| compound | system | functional | remark | stacking energy relative to AbbA BcA [meV per unit cell] | interlayer distance between facing atomic planes [angstrom] |
|---|---|---|---|---|---|
| GaSe-supported HfSSe layer (S-Hf-Se bottom to top) in AbbA CaB registry | sites labeled bottom to top, uppercase for anions and lowercase for cations, strained to the same lattice parameter | rev-vdW-DF2 | not checked against measurements; sensitive to the choice of valence shells | 13.57 | 3.163 |